First-principles data

Formula, Space group, Method, Result
Co2Be3Si, No. 5, DFT-r2SCAN, density 5.34 g/cm³; energy above competing phases 14 meV/atom; cohesive energy 4.57 eV/atom; states at Fermi level 0.09 per eV per atom
B2P3, No. 36, r²SCAN+rVV10, net moment 0.0 μB/atom
Rb3AuBr2, No. 139, DFT-r2SCAN, energy of formation -1.4 eV/atom
ThGeF8, P21/m, r²SCAN+rVV10, shear modulus 26 GPa; Young's modulus 67 GPa
MgAu2In, No. 225, DFT-r2SCAN, bulk modulus 98 GPa
Fe2HfN2, P-3m1, DFT-r2SCAN, density 9.31 g/cm³; cohesive energy 5.77 eV/atom; states at Fermi level 0.272 per eV per atom
Rb2Pd3Te4, Fmmm, DFT-r2SCAN, calculated band gap 0.6 eV
NaMnF4, No. 15, r²SCAN+U+rVV10, lead of parallel spins over the best other order -4.3 meV per magnetic atom